HSE06 hybrid DFT run on CMg₂NTi₄ [P3̄m1] (remark: doubtful: it includes the strain energy of another functional's geometry) finished: formation enthalpy = -0.8 eV/atom
DFT (PBEsol) run on BaCaIrGa [R3m] finished: formation enthalpy = -0.4 eV/atom
r2SCAN+rVV10 run on Mn₄NbZr [P3̄m1] (remark: doubtful: it includes the strain energy of another functional's geometry) finished: formation enthalpy = 0.0 eV/atom
DFT (PBEsol) run on Au₄Bi₃Sn₂ [C2/m] finished: formation enthalpy = -0.1 eV/atom
rMS-RPBEl run on Co₂La₂Mg [Immm] (remark: doubtful: it includes the strain energy of another functional's geometry) finished: formation enthalpy = 0.0 eV/atom
SCAN run on BrInS₂Sn [P2₁/m] (remark: doubtful: it includes the strain energy of another functional's geometry) finished: formation enthalpy = -0.7 eV/atom
r2SCAN meta-GGA run on BaMg₃ [P6₃/mmc] finished: formation enthalpy = 0.0 eV/atom
rev-vdW-DF2 run on AuBO₂ [C2/c] finished: formation enthalpy = -1.4 eV/atom
DFT (PBEsol) run on Ir₃VY₂ [R3̄m] finished: formation enthalpy = -0.8 eV/atom
DFT-LDA run on HfZrIr6B [F-43m] (remark: doubtful: it includes the strain energy of another functional's geometry) finished: formation enthalpy = -0.9 eV/atom
HSE06 hybrid DFT run on BaFe₃O₉Sr₂ [P3̄m1] finished: formation enthalpy = -2.0 eV/atom
HSE06 hybrid DFT run on Ba₄F₄Na₄SSe₃ [I4mm] finished: formation enthalpy = -2.5 eV/atom
r2SCAN+rVV10 run on PtTa₂Te₆ [C2/m] finished: formation enthalpy = -0.4 eV/atom
DFT (PBEsol) run on LaAgInGa [F-43m] finished: formation enthalpy = -0.4 eV/atom
r2SCAN meta-GGA run on Al₃As₅Ga₃P [R3] finished: formation enthalpy = -0.5 eV/atom
DFT (PBEsol) run on BaO₄Y₂ [Fd3̄m] finished: formation enthalpy = -3.4 eV/atom
AM05 run on CsKLiSb [P2₁/m] (remark: doubtful: it includes the strain energy of another functional's geometry) finished: formation enthalpy = -0.4 eV/atom
HSE06 hybrid DFT run on PtTa [P4/nmm] (remark: doubtful: it includes the strain energy of another functional's geometry) finished: formation enthalpy = -0.8 eV/atom
vdW-DF2 run on Cu₃La₂PtY₂ [Pmm2] finished: formation enthalpy = -0.6 eV/atom
PET-OMat-S (machine-learned potential) run on AuBa₂RhSr₂ [P4̄m2] finished: formation enthalpy = -0.3 eV/atom
r2SCAN+SOC run on CNNb₂Ru₂ [Imma] finished: formation enthalpy = -0.5 eV/atom
MS1 run on MoRuVW [F4̄3m] (remark: doubtful: it includes the strain energy of another functional's geometry) finished: formation enthalpy = -0.1 eV/atom
rVV10 run on Ag₂Br₆Ru [R3̄], 2D sheet, 1L finished: formation enthalpy = -0.5 eV/atom
DFT-LDA run on Zr4SnSiGe2 [Cm] (remark: doubtful: it includes the strain energy of another functional's geometry) finished: formation enthalpy = -0.8 eV/atom